* tetragonal CaTiGa intermetallic (P4/nmm), constrained to the CaScGa lattice: r2SCAN density of states within about 0.2 eV of the Fermi level 0.587 states/eV per atom, Drude plasma energy (mean over directions) 2.293 eV, Drude plasma energy (in the basal plane) 2.534 eV, Drude plasma energy (along c) 1.712 eV, resistivity times mean free path, ρλ (mean over directions) 28.78 10⁻¹⁶ Ω m², resistivity times mean free path, ρλ (in the basal plane) 23.17 10⁻¹⁶ Ω m²
* rhombohedral As3 Ga4 In1 N2 (R3m): HSE06 density of states within about 0.2 eV of the Fermi level 0.054 states/eV per atom
* monoclinic titanium vanadium silicide (TiVSi2) (P2/m): PBEsol density of states within about 0.2 eV of the Fermi level 0.705 states/eV per atom, mean Fermi velocity 3.487 10⁵ m/s, shear modulus (Hill average) 53.80 GPa, Young's modulus (Hill average) 144.9 GPa, Poisson's ratio (Hill average) 0.346, longitudinal speed of sound in a polycrystal 6.894 km/s
* 3R-NbSe2 (R3m), +1% biaxial strain in the (0001) plane, other dimensions held: rVV10 density of states within about 0.2 eV of the Fermi level 1.032 states/eV per atom, mean Fermi velocity 2.156 10⁵ m/s, energy relative to the unstrained cell 2.609 meV/atom, mean in-plane stress, positive in tension 1.718 GPa